DFT results

Crystal; Space group; Case; Functional; Remark; Result
fluorine transfer from adsorbed SiF₃CH₃ to the Si-terminated HfSi(210) surface (b < c < a setting) to form adsorbed SiF₂CH₃; -; -; harmonic transition-state theory on r²SCAN+rVV10//rev-vdW-DF2; "the same calculation in rev-vdW-DF2 missed its lab check on barriers; DFT didn't follow the whole path"; "log10(kf/s⁻¹) at 200 °C 7.2; log10(kf/s⁻¹) at 300 °C 8.1; log10(kf/s⁻¹) at 400 °C 8.8; base-10 logarithm of the per-site reverse rate constant in s⁻¹ at 300 °C and unit coverages 4.3; log10 γ at 300 °C, γ = reaction probability per gas-surface collision -2.3"
aqueous-phase conversion of [Y(C₆H₄O₂)(H₂O)₇]⁺ to [Y(C₆H₄O₂)(OH)(H₂O)₅] with release of H₂O and H⁺; -; ligand, in any protonation state: catecholate; PBE0-D3(BJ)/SMD//B3LYP-D4 with no outer waters and a literature proton hydration energy; "the same calculation in ωB97M-V/SMD missed its lab check; the method's mean absolute error on like measurements is 4.1 log units"; acidity constant pK_a at 25 °C 8.9
the gas-phase dissociative ionization e⁻ + MoO2H(iPr-amd) → Mo(O)H(iPr-amd)⁺ + O + 2 e⁻; -; iPr-amd: N,N'-diisopropylacetamidinato; r²SCAN-D4//ωB97X-D3(BJ); not checked against measurements; 0 K thermochemical threshold energy 12.90 eV
alpha-Al₂O₃; No. 167; C-on-O substitution next to a Cu interstitial defect, charge +1, spin 1, about C1 symmetry, nucleus: Al with 5 O at 1.83 to 2.03 Å and 1 C at 2.11 Å, 2.11 Å from the atom with the most spin; r²SCAN on HSE06 geometries; the isotropic part lacks core polarization; "²⁷Al isotropic hyperfine coupling constant 41.3 MHz; b(²⁷Al) = (A∥ − A_iso)/2 5.41 MHz"